Simulation summary

Q: What does RPBE//r2SCAN+rVV10 give for the etch step (*O)2SiF2 + HF(g) + H2O(g) → (*O)SiF3 + *OH + H2O(g) (HF breaking the Si-O back bond, with H2O as the proton's relay; once the site has reacted with 2 HF) on α-quartz SiO$_{2}$(0001) (bare, siloxane-bridged surface, no silanols) (in-plane cell area of 1.44 nm²) (remark: not checked against measurements)?
A: The pre-reaction coadsorption energy of the two molecules (negative values indicate binding) is -0.26 eV, the ΔE$_{rxn}$ with reactants and products at infinite separation is -0.10 eV, the E(separated products) − E(separated reactants) at the best site found is -0.39 eV and the ΔE (separated reactants → adsorbed products) is -0.34 eV.